DFT results

With LC-ωPBE-D3(BJ)/SMD//B3LYP-D4, we obtain for the HCl-assisted oxidation by H2O2 in water of the Ge-Si bond in a GeH2(OH)-SiH3 cluster representing SiGe (3 additional explicit water molecules, 1 M preassociated etchant, stepwise oxidation) (remark: this method missed its lab check; in ωB97M-V/SMD it lies below a neighboring minimum, so is no barrier from that side) a ΔG at 25 °C from the separated reactants to the first transition state (Si–O bond formation with hydrogen transfer) of 66.8 kJ mol⁻¹.
With PBE0-D3(BJ)/SMD//B3LYP-D4, we obtain for the aqueous cleavage of the Si-C bond of Si(OH)3-CH2SiH3 (a cluster model of SiC or SiCO) by water (6 further explicit waters, in pure water, associative path) (remark: this method missed its lab check; in ωB97M-V/SMD it lies below a neighboring minimum, so is no barrier from that side) a relative Gibbs energy of TS1 (Si-O formation, 25 °C, separated reactants taken as zero) of 66.8 kJ mol⁻¹.